Simulation summary

O_i in a melt-quenched a-InGaZnO4 model, dT/dt = -3 K/ps during the quench, at a site where it rests at charge 0 as a peroxide ion, with O bonded to In at 2.19 Å, In at 2.22 Å, Zn at 2.26 Å, and O bonded to Ga at 2.10 Å, Zn at 2.11 Å, Fermi level at the conduction band minimum, against ½O2 by HISS (remark: a learned potential made the glass; not checked against measurements, and a related check on crystals missed; one site in one model) => defect formation energy E^f[X^q] for q = -2 -2.44 eV
SiHCl2 adsorbed on Si-terminated TaSi2(10-12) precovered with 9.2 Cl per nm², slab area 1.53 × 10⁻¹⁴ cm² per cell by optB88-vdW//rev-vdW-DF2 (remark: the same calculation in rev-vdW-DF2 missed its lab check on clean surfaces; the surface itself rearranges; the layer rearranges into a higher form than its reference, and a lower one may exist; an adsorbed state may be short-lived; the layer has a lower arrangement that the search missed; may include a further rebuilding of the surface; the layer is metastable) => E_form (ref. HCl(g), SiH4(g), H2(g)) -1.04 eV, change in adsorption energy relative to the clean surface (positive = weaker binding) 1.44 eV
SiF2CH3 adsorbed on Pt(111) by r²SCAN+rVV10//rev-vdW-DF2 (remark: the same calculation in rev-vdW-DF2 missed its lab check) => formation energy relative to CH4(g), SiH4(g), HF(g) and H2(g) -4.22 eV
CHOH adsorbed on Rh(111) with a precoverage of 3.0 PF3 nm⁻², slab area 1.01 × 10⁻¹⁴ cm² per cell by rev-vdW-DF2 (remark: this method missed its lab check on clean surfaces; an adsorbed state may be short-lived) => E_form (ref. CH4(g), H2O(g), H2(g)) 1.14 eV, change in adsorption energy relative to the clean surface (positive = weaker binding) -0.07 eV
atomic O adsorbed on Hf/N-terminated HfN(100) by RPBE//rev-vdW-DF2 (remark: the same calculation in rev-vdW-DF2 missed its lab check) => E_form using H2O gas and H2 gas as references -1.15 eV
oxygen vacancy near the interface between amorphous Al2O3 and ZnO(11-20), 0.5 Å into the amorphous Al2O3 from interface 1, at a site bonded to 2 Al + 1 Zn, Fermi level at the VBM of ZnO, against O2 molecules by DFT-r2SCAN (remark: one site in one model; a lower structure may be missing; not checked against measurements) => E^f (q = +2) 0.98 eV
CH2CHCH adsorbed on Ni-terminated δ-Ni2Si(100) (axes b < a < c) precovered with 8.6 SiCl per nm², slab area 1.05 × 10⁻¹⁴ cm² per cell by r²SCAN+rVV10//rev-vdW-DF2 (remark: the same calculation in rev-vdW-DF2 missed its lab check on clean surfaces; the surface itself rearranges; the layer rearranges into a higher form than its reference, and a lower one may exist; the layer has a lower arrangement that the search missed) => E_form using CH4 gas and H2 gas as references 6.64 eV, change in adsorption energy relative to the clean surface (positive = weaker binding) 3.59 eV
Al(Me-amd)Cl adsorbed on Al/Ru-terminated RuAl(110), Me-amd: N,N'-dimethylacetamidinate by rev-vdW-DF2 (remark: this method missed its lab check) => formation energy referenced to solid Al and gas-phase CH4, NH3, HCl and H2 0.15 eV
As vacancy near the interface of pseudomorphic In0.5Ga0.5As on InP(001), 9.6 Å into the In0.5Ga0.5As from interface 2, at a site bonded to 2 Ga + 2 In, Fermi level at the VBM of In0.5Ga0.5As, against grey As by HISS (remark: one site in one model; not checked against measurements) => E^f (q = +3) 2.51 eV, E^f (q = +2) 2.70 eV, E^f (q = +1) 2.33 eV, E^f (q = 0) 3.33 eV, E^f (q = -2) 5.69 eV
CCOH(ads) on Ir(100) by r²SCAN+rVV10//rev-vdW-DF2 (remark: the same calculation in rev-vdW-DF2 missed its lab check) => E_form (ref. CH4(g), H2O(g), H2(g)) 2.34 eV
SiBrN(CH3)2/HfSi(210) (Si termination, lattice parameters b < c < a) by optB88-vdW//rev-vdW-DF2 (remark: the same calculation in rev-vdW-DF2 missed its lab check) => E_f vs. CH4(g), NH3(g), SiH4(g), HBr(g) and H2(g) -1.02 eV
In_i point defect near the interface of a-Al2O3 on a-InGaZn4O7, 4.6 Å into the amorphous Al2O3 from interface 1, bonded to 5 O at charge +3, bonded to 1 Al + 3 O at charge +1, Fermi level at the VBM of amorphous InGaZn4O7, against tetragonal In by DFT-HSE06 (remark: one site in one model; a hybrid's energy for a metal is a doubtful reference; not checked against measurements) => E^f (q = +1) -0.76 eV
H interstitial near the HfO2/GaAs(110) interface, 5.4 Å into the amorphous HfO2 from interface 1, the upper (110) face of GaAs against HfO2, bonded to 1 O at charge +1, bonded to 2 Hf at charge -1, Fermi level at the VBM of GaAs, against H2 molecules by HISS (remark: one site in one model; not checked against measurements) => E^f (q = +1) 0.34 eV, E^f (q = -1) 0.85 eV
Zn on Hf's site near the interface of amorphous HfO2 on amorphous InGaZnO4, 2.6 Å into the amorphous HfO2 from interface 2, at a site bonded to 6 O, Fermi level at the VBM of amorphous InGaZnO4, against hcp Zn and hcp Hf by DFT-HSE06 (remark: one site in one model; a hybrid's energy for a metal is a doubtful reference; not checked against measurements) => E^f (q = -1) 10.97 eV, E^f (q = -2) 12.41 eV
CH2CH adsorbed on Al-terminated Ni2Al3(10-11) by rev-vdW-DF2 (remark: this method missed its lab check) => E_form using CH4 gas and H2 gas as references 1.52 eV
O interstitial near the Si(001) interface with HfO2, 0.5 Å into the amorphous HfO2 from interface 1, the upper (001) face of Si against HfO2, bonded to 1 Hf + 2 Si at charge 0, bonded to 1 Hf + 1 Si at charge -2, Fermi level at the VBM of Si, against O2 molecules by DFT-HSE06 (remark: one site in one model; its rebonding leaves an atom further out short of a bond; not converged with the cell's size; not checked against measurements) => E^f (q = -1) -0.39 eV
sulfur on the oxygen site near the a-HfO2/1L-MoS2 interface, 0.9 Å into the amorphous HfO2 from interface 2, at a site bonded to 3 Hf, Fermi level at the VBM of monolayer MoS2, against orthorhombic S8 and O2 molecules by HISS (remark: one site in one model; not checked against measurements) => E^f (q = 0) 2.64 eV
atomic oxygen adsorbed on the Ru(10-15) surface with 1.8 preadsorbed acetylacetonate ligands per nm², 1.69 nm² cell, acac: acetylacetonate by RPBE//rev-vdW-DF2 (remark: the same calculation in rev-vdW-DF2 missed its lab check on clean surfaces) => E_form using H2O gas and H2 gas as references -0.64 eV
TaI adsorbed on Al-terminated Al3Ta(110) precovered with 9.3 C per nm², slab area 1.4 × 10⁻¹⁴ cm² per cell by optB88-vdW//rev-vdW-DF2 (remark: the same calculation in rev-vdW-DF2 missed its lab check on clean surfaces; the surface itself rearranges; the layer rearranges into a lower form than its reference; the layer has a lower arrangement that the search missed; the search may have missed a lower arrangement of the layer; may include a further rebuilding of the surface) => formation energy w.r.t. Ta(s) + HI(g) + H2(g) -2.40 eV, change in adsorption energy relative to the clean surface (positive = weaker binding) -2.06 eV
an Al vacancy near the interface of Si3N4 on the polar faces of Al0.25Ga0.75N, 5.8 Å into the Al0.25Ga0.75N from interface 1, the metal face, (0001), of Al0.25Ga0.75N against Si3N4, at a site bonded to 4 N, Fermi level at the VBM of Al0.25Ga0.75N, against fcc Al by DFT-HSE06 (remark: one site in one model; a hybrid's energy for a metal is a doubtful reference; not checked against measurements) => E^f (q = 0) 9.74 eV, E^f (q = -1) 11.31 eV, E^f (q = -2) 12.96 eV
interstitial O near the orthorhombic Hf0.5Zr0.5O2(100)/amorphous SiO2 interface, 0.4 Å into the orthorhombic Hf0.5Zr0.5O2 from interface 2, bonded to 1 Hf + 1 Si + 1 Zr at charge +2, bonded to 1 Hf + 1 Si + 1 Zr at charge -2, Fermi level at the VBM of orthorhombic Hf0.5Zr0.5O2, against O2 molecules by DFT-r2SCAN (remark: one site in one model; its rebonding leaves an atom further out short of a bond; the defect moves or rebonds away from this site; its depth differs with its charge; not checked against measurements) => E^f (q = +2) -0.68 eV
N(CH3)2 adsorbate on RuSi(110) in the CsCl structure, terminated by both Ru and Si, carrying 6.2 preadsorbed C per nm², slab area 0.97 × 10⁻¹⁴ cm² per cell by optB88-vdW//rev-vdW-DF2 (remark: the same calculation in rev-vdW-DF2 missed its lab check on clean surfaces; the surface itself rearranges; may include a further rebuilding of the surface) => E_form (ref. CH4(g), NH3(g), H2(g)) 0.24 eV, change in adsorption energy relative to the clean surface (positive = weaker binding) -1.15 eV
Al(C2H5)I on θ-CuAl2(101), Al/Cu termination by RPBE//rev-vdW-DF2 (remark: the same calculation in rev-vdW-DF2 missed its lab check) => ΔE_f [Al(s), CH4(g), HI(g), H2(g) reference] 0.16 eV
atomic N adsorbed on Mo(321) precovered with 12.6 NH per nm², 1.11 nm² cell by r²SCAN+rVV10//rev-vdW-DF2 (remark: the same calculation in rev-vdW-DF2 missed its lab check on clean surfaces) => E_form using NH3 gas and H2 gas as references -0.44 eV, change in adsorption energy relative to the clean surface (positive = weaker binding) 0.42 eV